Calculated properties

Q: What does HSE06 + transition-state theory with r2SCAN prefactors give for interstitial hydrogen in amorphous indium gallium oxide (In:Ga = 1:2) (mean over samples) (remark: a learned potential made the glass; the activation energy is too high, to judge by measurements)?
A: The log10 of the defect's diffusivity in cm²/s (charge +1, at 100 °C) is -18.9 and the log10 of the defect's diffusivity in cm²/s (charge +1, at 200 °C) is -15.2.

Task: estimate the DD-PBE0 + transition-state theory with r2SCAN prefactors result for H interstitial in amorphous In-Ga-Zn-O (In:Ga:Zn = 1:3:6) (154-atom sample no. 3) (remark: a learned potential made the glass; the activation energy is too high, to judge by measurements).
Answer: log10 of the defect's diffusivity in cm²/s (at 300 °C, Fermi level at the conduction band minimum, with trapping at charge -1) -12.1

Task: estimate the r2SCAN + transition-state theory result for H interstitial in amorphous In-Ga-Zn-O (In:Ga:Zn = 1:1:2) (162-atom sample no. 4) (remark: a learned potential made the glass; the activation energy is too high, to judge by measurements).
Answer: log10 of the defect's diffusivity in cm²/s (charge +1, at 100 °C) -19.6, log10 of the defect's diffusivity in cm²/s (charge +1, at 200 °C) -15.8 and log10 of the defect's diffusivity in cm²/s (charge +1, at 300 °C) -13.3

Task: estimate the HISS + transition-state theory with r2SCAN prefactors result for H interstitial in amorphous In-Sn-Zn-O (In:Sn:Zn = 3:1:2) (145-atom sample no. 3) (remark: a learned potential made the glass; the activation energy is too high, to judge by measurements on In-Ga-Zn oxides).
Answer: log10 of the defect's diffusivity in cm²/s (charge +1, at 100 °C) -17.0, log10 of the defect's diffusivity in cm²/s (charge +1, at 200 °C) -13.7, log10 of the defect's diffusivity in cm²/s (charge +1, at 300 °C) -11.5 and log10 of the defect's diffusivity in cm²/s (charge +1, at 400 °C) -10.1

Task: estimate the HSE06 (relaxed in HSE06) + transition-state theory with r2SCAN prefactors result for H_i in a-InGaZnO4 (quench rate 270 K/ps) (168-atom sample no. 1) (remark: a learned potential made the glass; the activation energy is too high, to judge by measurements).
Answer: log10 of the defect's diffusivity in cm²/s (charge +1, at 100 °C) -18.7

Q: What does r2SCAN + transition-state theory give for oxygen vacancy in amorphous In–Ga–Zn–O (In:Ga:Zn = 3:1:1) (168-atom sample no. 6) (remark: a learned potential made the glass; not checked against measurements)?
A: The log10 of the defect's diffusivity in cm²/s (at 100 °C, Fermi level at the conduction band minimum, with trapping at charge 0) is -20.0, the log10 of the defect's diffusivity in cm²/s (at 200 °C, Fermi level at the conduction band minimum, with trapping at charge 0) is -15.9 and the log10 of the defect's diffusivity in cm²/s (at 300 °C, Fermi level at the conduction band minimum, with trapping at charge 0) is -13.4.

Task: estimate the DD-PBE0 + transition-state theory with r2SCAN prefactors result for interstitial H in amorphous In2O3 (in cells of 150 atoms) (mean over samples) (remark: a learned potential made the glass; the activation energy is too high, to judge by measurements on In-Ga-Zn oxides).
Answer: log10 of the defect's diffusivity in cm²/s (charge +1, at 100 °C) -18.5, log10 of the defect's diffusivity in cm²/s (charge +1, at 200 °C) -14.9, log10 of the defect's diffusivity in cm²/s (charge +1, at 300 °C) -12.5 and log10 of the defect's diffusivity in cm²/s (charge +1, at 400 °C) -10.9

Q: What does HISS + transition-state theory with r2SCAN prefactors give for interstitial H in amorphous In-Sn-Zn oxide (In:Sn:Zn = 1:1:1) (150-atom sample no. 5) (remark: a learned potential made the glass; the activation energy is too high, to judge by measurements on In-Ga-Zn oxides)?
A: The log10 of the defect's diffusivity in cm²/s (charge +1, at 100 °C) is -21.6, the log10 of the defect's diffusivity in cm²/s (charge +1, at 200 °C) is -17.0, the log10 of the defect's diffusivity in cm²/s (charge +1, at 300 °C) is -13.9 and the log10 of the defect's diffusivity in cm²/s (charge +1, at 400 °C) is -11.8.